{"formula": "tetragonal In2GeSe(001)", "sg": "I-42d, #122", "case": "terminated by half a layer of In over GeSe, from the bulk band edges", "xc": "hybrid DFT (HSE06)", "conduction band minimum below the vacuum level [eV]": 4.35}
{"formula": "monoclinic GeBr2F10(001)", "sg": "P21/c, #14", "case": "terminated by half a layer of F over half a layer of F, Br, F, F, half a layer of F, F, Ge, F, half a layer of F and F, from the bulk band edges", "xc": "r2SCAN+rVV10", "conduction band minimum below the vacuum level [eV]": 5.13}